First-principles data

Q: What does PBEsol give for Ca3La3Sn2 (Pmmm) (-1.5% (001) biaxial strain)?
A: The mean atomic volume is 30.0 A^3/atom.

Q: What does r²SCAN+D3(BJ) give for LiAsBr4 (C2/m)?
A: The B0 is 18 GPa.

Q: What does rSCAN give for BaCuF4 (Cmc2_1) (+3% biaxial strain in (001), no Poisson relaxation)?
A: The maximum site-projected spin moment is 0.781 μB.

Q: What does PBEsol give for ordered AlP0.5Sb0.5 (R3m) (under +2.4% shear between [1-100] and [11-20])?
A: The calculated E_gap is 0.30 eV.

Task: estimate the PBE+D3(BJ) result for NbWN2Cl2 (Cm).
Answer: N(E) within ~0.2 eV of EF 0.305 states/eV per atom

Task: estimate the PET-OMat-S+D3(BJ) (machine-learned potential) result for InGaAlAs3 (Cm) (remark: without LO-TO splitting).
Answer: highest optical phonon frequency at Γ 369 cm^-1

Task: estimate the rev-vdW-DF2 result for TaWTe4 (P-6m2) (-2% (0001) biaxial strain).
Answer: (0001) out-of-plane strain 1.041 %

Task: estimate the HSE06 result for SnGeC14 (P-4m2) (+1% biaxial strain in the (001) plane, other dimensions held).
Answer: calculated direct band gap 2.846 eV

Task: estimate the MACE-MPA-0+D3(BJ) (machine-learned potential) result for HgTe (F-43m) (+2.4% uniaxial strain along [001]).
Answer: strain energy Es 1.260 meV per atom and axial stress under uniaxial loading (tensile positive) 0.495 GPa

Task: estimate the PBEsol result for MgAl2ZrO6 (P4/mmm) (remark: without LO-TO splitting).
Answer: highest optical phonon frequency at Γ 883 cm^-1

Task: estimate the LDA result for Re4Se5Te3 (P3m1).
Answer: N(E) within ~0.4 eV of EF 0.824 states/eV per atom

Task: estimate the PBEsol result for MnFePt2 (Pmmm).
Answer: formation enthalpy -0.32 eV/atom